Simulation summary

diamond (carbon), boron on a lattice site (B_C), charge state -1 / r2SCAN meta-GGA / d_B–C (4 nearest C) 1.58 Å / longitudinal force constant Φ_L(B–C) for the 4 C atoms nearest to B 15.9 eV/Å²